CH₃Cl* → CH₃* + Cl* on Rh(100); rev-vdW-DF2 (remark: this method missed its lab check); activation barrier from the adsorbed reactant 0.65 eV; energy of the transition state relative to the gas-phase reactant 0.00 eV